First-principles data

DD-RSH-CAM predicts that the point defect Se_O in bixbyite In2O3 has a distance from the Se atom to its nearest neighbour, O (charge +6) of 1.66 Å, a displacement of the Se atom from the lattice site (charge +6) of 2.03 Å, a distance from the Se atom to its nearest neighbour, O (charge +4) of 1.73 Å, a displacement of the Se atom from the lattice site (charge +4) of 1.86 Å, a distance from the Se atom to its nearest neighbour, O (charge +2) of 1.78 Å and a displacement of the Se atom from the lattice site (charge +2) of 0.98 Å.
DD-RSH-CAM gives the point defect Se_O in B-Ta2O5 (on the 8f site with 2 Ta neighbours at a mean 1.92 Å) a distance from the Se atom to its nearest neighbour, O (charge +6) of 1.62 Å, a displacement of the Se atom from the lattice site (charge +6) of 1.48 Å, a distance from the Se atom to its nearest neighbour, O (charge +4) of 1.69 Å, a displacement of the Se atom from the lattice site (charge +4) of 1.36 Å, a distance from the Se atom to its nearest neighbour, Ta (charge 0) of 2.37 Å and a displacement of the Se atom from the lattice site (charge 0) of 0.81 Å.
DFT-HSE06 gives the point defect Se_O in rutile TiO2 (No. 136) a distance from the Se atom to its nearest neighbour, O (charge +6) of 1.69 Å, a displacement of the Se atom from the lattice site (charge +6) of 1.59 Å, a distance from the Se atom to its nearest neighbour, O (charge +4) of 1.72 Å, a displacement of the Se atom from the lattice site (charge +4) of 1.52 Å, a distance from the Se atom to its nearest neighbour, Ti (charge 0) of 2.38 Å and a displacement of the Se atom from the lattice site (charge 0) of 0.52 Å.
DFT-r2SCAN predicts that the point defect Se_O in ZnO has a distance from the Se atom to its nearest neighbour, O (charge +2) of 1.93 Å, a displacement of the Se atom from the lattice site (charge +2) of 0.47 Å, a distance from the Se atom to its nearest neighbour, Zn (charge 0) of 2.30 Å and a displacement of the Se atom from the lattice site (charge 0) of 0.06 Å.
DFT-r2SCAN gives Se on O's site in monoclinic ZrO2 (P21/c) (on the 4e site with 3 Zr + 1 O neighbours at a mean 2.21 Å) a distance from the Se atom to its nearest neighbour, O (charge +6) of 1.75 Å, a displacement of the Se atom from the lattice site (charge +6) of 1.86 Å, a distance from the Se atom to its nearest neighbour, O (charge +4) of 1.81 Å, a displacement of the Se atom from the lattice site (charge +4) of 1.87 Å, a distance from the Se atom to its nearest neighbour, Zr (charge 0) of 2.47 Å and a displacement of the Se atom from the lattice site (charge 0) of 0.88 Å.
DD-RSH-CAM gives Se on O's site in α-Al2O3 (R-3c) (remark: this charge state isn't settled) a distance from the Se atom to its nearest neighbour, O (charge +6) of 1.66 Å, a displacement of the Se atom from the lattice site (charge +6) of 1.19 Å, a distance from the Se atom to its nearest neighbour, O (charge +5) of 1.68 Å, a displacement of the Se atom from the lattice site (charge +5) of 1.29 Å, a distance from the Se atom to its nearest neighbour, O (charge +4) of 1.72 Å and a displacement of the Se atom from the lattice site (charge +4) of 1.28 Å.